DFT results

crystal  symmetry  functional  B<sub>0</sub> [GPa]
Ba<sub>5</sub>Ta<sub>2</sub>O<sub>10</sub>  Ama2  r2SCAN meta-GGA  74
Ti<sub>2</sub>Fe<sub>2</sub>CoGa  P-3m1  r2SCAN meta-GGA  210
SrP<sub>3</sub>  C2/m  r2SCAN+rVV10  54
CuMg(OH)3  P212121  r2SCAN+U+rVV10  48
Al4Zr3Ta3N12  R-3m  r2SCAN meta-GGA  211
Ba<sub>2</sub>Sc<sub>8</sub>Ni<sub>7</sub>Sb<sub>8</sub>S<sub>2</sub>  P-4m2  GGA-PBEsol  88
Tl2Pd2O7  Fd-3m  r2SCAN meta-GGA  191
K<sub>2</sub>Na<sub>13</sub>  P4<sub>2</sub>/mnm  r2SCAN meta-GGA  7
Ni8RhGa  Cmmm  r2SCAN meta-GGA  213
Sc7C2O6  Fm-3m  r2SCAN meta-GGA  168
Cd<sub>3</sub>Sn<sub>2</sub>TeI<sub>6</sub>Br<sub>2</sub>  P-3m1  r2SCAN+rVV10  20
Li2GeI4  R-3m  r2SCAN+rVV10  14
G-phase Zr<sub>6</sub>Pd<sub>16</sub>Si<sub>7</sub>  -  r2SCAN meta-GGA  188
Cd16TeS15  Im-3m  r2SCAN+rVV10  84
Ho6AsP4  Cmcm  r2SCAN meta-GGA  84
Zn5P2Se2  P-4m2  r2SCAN+rVV10  74
NiRhIr<sub>2</sub>Pt<sub>2</sub>  P2/m  DFT-LDA  328
Ba<sub>5</sub>In<sub>3</sub>HfTa<sub>3</sub>O<sub>18</sub>  P2<sub>1</sub>/m  r2SCAN meta-GGA  163
GaTaW8Se3S15  P3m1  r2SCAN+rVV10  43
ReAu<sub>2</sub>AlSi  P4/nmm  r2SCAN meta-GGA  184
Zn<sub>2</sub>BeWN<sub>4</sub>  I-4  r2SCAN meta-GGA  174
Ba<sub>4</sub>Ge<sub>2</sub>Te<sub>3</sub>  F-43m  r2SCAN+rVV10  21
W<sub>3</sub>Ni<sub>4</sub>Pt<sub>2</sub>  Cmcm  r2SCAN meta-GGA  289
ScTaRe<sub>3</sub>Al  P6<sub>3</sub>mc  r2SCAN meta-GGA  235